Simulation summary

According to r2SCAN, the Zn_Al defect (site 3 of 3) in Y2RhAl8 (No. 123) (6.25% Zn substitution) has a density of states N(E) averaged over approximately E_F ± 0.4 eV of 0.285 states/eV per atom.